Calculated properties

DFT-r2SCAN predicts that monoclinic ScZn₁₁Ga (C2/m) has an interband part of Im ε(ω) at a photon energy of 3 eV of 24 and an interband part of Im ε(ω) at a photon energy of 5 eV of 3.9.
DFT-r2SCAN predicts that monoclinic Sc₆BiAs₂S₃ (C2/m) has an interband part of Im ε(ω) at a photon energy of 0.5 eV of 45, an interband part of Im ε(ω) at a photon energy of 0.75 eV of 12, an interband part of Im ε(ω) at a photon energy of 1 eV of 7.6, an interband part of Im ε(ω) at a photon energy of 1.25 eV of 6.0, an interband part of Im ε(ω) at a photon energy of 1.5 eV of 6.7 and an interband part of Im ε(ω) at a photon energy of 2 eV of 8.5.
DFT-r2SCAN gives hexagonal Mg₄IrPdIn₂ (P6̄m2) an interband part of Im ε(ω) at a photon energy of 3 eV of 10 and an interband part of Im ε(ω) at a photon energy of 5 eV of 5.1.
r²SCAN+rVV10 predicts that rock-salt EuS (Fm-3m) has an interband part of Im ε(ω) at a photon energy of 3 eV of 1.6 and an interband part of Im ε(ω) at a photon energy of 5 eV of 3.7.
DFT-r2SCAN gives tetragonal RuRh₈ (I4/mmm) an interband part of Im ε(ω) at a photon energy of 3 eV of 18 and an interband part of Im ε(ω) at a photon energy of 5 eV of 4.0.
DFT-r2SCAN predicts that cubic Nb₃Al₂N (P4₁32) has an interband part of Im ε(ω) at a photon energy of 3 eV of 17 and an interband part of Im ε(ω) at a photon energy of 5 eV of 11.
DFT-r2SCAN predicts that SrIr6Si4 (P-6m2) has an interband part of Im ε(ω) at a photon energy of 3 eV of 15 and an interband part of Im ε(ω) at a photon energy of 5 eV of 9.1.
DFT-r2SCAN predicts that monoclinic Ca₄Cu₂Au₅ (P2/m) has an interband part of Im ε(ω) at a photon energy of 0.5 eV of 73, an interband part of Im ε(ω) at a photon energy of 0.75 eV of 31, an interband part of Im ε(ω) at a photon energy of 1 eV of 19, an interband part of Im ε(ω) at a photon energy of 1.25 eV of 15, an interband part of Im ε(ω) at a photon energy of 1.5 eV of 15 and an interband part of Im ε(ω) at a photon energy of 2 eV of 12.
DFT-r2SCAN predicts that NbPd2Pt2 (C2/m) has an interband part of Im ε(ω) at a photon energy of 0.5 eV of 85, an interband part of Im ε(ω) at a photon energy of 0.75 eV of 67, an interband part of Im ε(ω) at a photon energy of 1 eV of 47, an interband part of Im ε(ω) at a photon energy of 1.25 eV of 30, an interband part of Im ε(ω) at a photon energy of 1.5 eV of 23 and an interband part of Im ε(ω) at a photon energy of 2 eV of 37.
DFT-r2SCAN gives monoclinic Sc₂Pd₃Zn₂ (C2/m) an interband part of Im ε(ω) at a photon energy of 0.5 eV of 58, an interband part of Im ε(ω) at a photon energy of 0.75 eV of 41, an interband part of Im ε(ω) at a photon energy of 1 eV of 35, an interband part of Im ε(ω) at a photon energy of 1.25 eV of 27, an interband part of Im ε(ω) at a photon energy of 1.5 eV of 20 and an interband part of Im ε(ω) at a photon energy of 2 eV of 12.
r²SCAN+rVV10 predicts that cubic Ag₃TiTe₄ (P4̄3m) has an interband part of Im ε(ω) at a photon energy of 0.5 eV of 9.0, an interband part of Im ε(ω) at a photon energy of 0.75 eV of 2.3, an interband part of Im ε(ω) at a photon energy of 1 eV of 4.5, an interband part of Im ε(ω) at a photon energy of 1.25 eV of 3.3, an interband part of Im ε(ω) at a photon energy of 1.5 eV of 0.87 and an interband part of Im ε(ω) at a photon energy of 2 eV of 3.4.
DFT-r2SCAN predicts that hexagonal Mg₂RuGe (P6₃/mmc) has an interband part of Im ε(ω) at a photon energy of 0.5 eV of 26, an interband part of Im ε(ω) at a photon energy of 0.75 eV of 14, an interband part of Im ε(ω) at a photon energy of 1 eV of 17, an interband part of Im ε(ω) at a photon energy of 1.25 eV of 17, an interband part of Im ε(ω) at a photon energy of 1.5 eV of 18 and an interband part of Im ε(ω) at a photon energy of 2 eV of 9.6.
DFT-r2SCAN predicts that monoclinic ZrNb₅C₅ (C2/m) has an interband part of Im ε(ω) at a photon energy of 0.5 eV of 57, an interband part of Im ε(ω) at a photon energy of 0.75 eV of 40, an interband part of Im ε(ω) at a photon energy of 1 eV of 31, an interband part of Im ε(ω) at a photon energy of 1.25 eV of 27, an interband part of Im ε(ω) at a photon energy of 1.5 eV of 22 and an interband part of Im ε(ω) at a photon energy of 2 eV of 22.
DFT-r2SCAN predicts that orthorhombic Ba₃PtAu₂ (Cmmm) has an interband part of Im ε(ω) at a photon energy of 3 eV of 9.2 and an interband part of Im ε(ω) at a photon energy of 5 eV of 6.8.
DFT-r2SCAN predicts that tetragonal Zn₅Ga (P4/mmm) has an interband part of Im ε(ω) at a photon energy of 0.5 eV of 246, an interband part of Im ε(ω) at a photon energy of 0.75 eV of 97, an interband part of Im ε(ω) at a photon energy of 1 eV of 42, an interband part of Im ε(ω) at a photon energy of 1.25 eV of 20, an interband part of Im ε(ω) at a photon energy of 1.5 eV of 12 and an interband part of Im ε(ω) at a photon energy of 2 eV of 15.
DFT-r2SCAN predicts that orthorhombic TmRuSi (Pnma) has an interband part of Im ε(ω) at a photon energy of 3 eV of 14 and an interband part of Im ε(ω) at a photon energy of 5 eV of 7.9.
DFT-r2SCAN gives orthorhombic NiSc₆S₄ (Cmcm) an interband part of Im ε(ω) at a photon energy of 0.5 eV of 68, an interband part of Im ε(ω) at a photon energy of 0.75 eV of 36, an interband part of Im ε(ω) at a photon energy of 1 eV of 32, an interband part of Im ε(ω) at a photon energy of 1.25 eV of 27, an interband part of Im ε(ω) at a photon energy of 1.5 eV of 17 and an interband part of Im ε(ω) at a photon energy of 2 eV of 9.1.
DFT-r2SCAN gives tetragonal CaNiGeH (P4/nmm) an interband part of Im ε(ω) at a photon energy of 0.5 eV of 17, an interband part of Im ε(ω) at a photon energy of 0.75 eV of 6.2, an interband part of Im ε(ω) at a photon energy of 1 eV of 5.5, an interband part of Im ε(ω) at a photon energy of 1.25 eV of 9.8, an interband part of Im ε(ω) at a photon energy of 1.5 eV of 17 and an interband part of Im ε(ω) at a photon energy of 2 eV of 9.6.
DFT-r2SCAN gives hexagonal CaPd₂Sn (P6₃/mmc) an interband part of Im ε(ω) at a photon energy of 3 eV of 6.0 and an interband part of Im ε(ω) at a photon energy of 5 eV of 6.8.
DFT-r2SCAN predicts that tetragonal CaNi₂As₂ (P4/nmm) has an interband part of Im ε(ω) at a photon energy of 0.5 eV of 64, an interband part of Im ε(ω) at a photon energy of 0.75 eV of 48, an interband part of Im ε(ω) at a photon energy of 1 eV of 33, an interband part of Im ε(ω) at a photon energy of 1.25 eV of 23, an interband part of Im ε(ω) at a photon energy of 1.5 eV of 13 and an interband part of Im ε(ω) at a photon energy of 2 eV of 8.4.
DFT-r2SCAN gives orthorhombic Ca₂Ag₅Al₅ (Pmmm) an interband part of Im ε(ω) at a photon energy of 3 eV of 12 and an interband part of Im ε(ω) at a photon energy of 5 eV of 4.8.
DFT-r2SCAN predicts that monoclinic Tm₂Mo₂C₃ (C2/m) has an interband part of Im ε(ω) at a photon energy of 3 eV of 13 and an interband part of Im ε(ω) at a photon energy of 5 eV of 8.6.
r²SCAN+rVV10 gives Y4Bi2SbSe (P2/m) an interband part of Im ε(ω) at a photon energy of 3 eV of 11 and an interband part of Im ε(ω) at a photon energy of 5 eV of 9.7.
DFT-r2SCAN predicts that monoclinic Ca₂Rh₂Ge (C2/c) has an interband part of Im ε(ω) at a photon energy of 0.5 eV of 50, an interband part of Im ε(ω) at a photon energy of 0.75 eV of 33, an interband part of Im ε(ω) at a photon energy of 1 eV of 23, an interband part of Im ε(ω) at a photon energy of 1.25 eV of 24, an interband part of Im ε(ω) at a photon energy of 1.5 eV of 21 and an interband part of Im ε(ω) at a photon energy of 2 eV of 18.